TaSiC2 in Cm, (010) surface, 4.9 Å film by r²SCAN => work function φ 4.5 eV
ScAgTe$_2$O$_8$ in No. 65, (100) surface plane, 10.1 Å thick film by r²SCAN => work function φ 7.0 eV
NbRh in P4/mmm, (101) surface, 11.4 Å film by r²SCAN+D3(BJ) (remark: doubtful: the cells may differ in a second way, such as a distortion that only some of them made, so their differences needn't come from the stated change) => work function φ 4.3 eV
intermetallic BaIn$_3$Bi$_2$ in No. 12, (001) surface plane, 7.9 Å thick film by PBEsol => work function φ 3.0 eV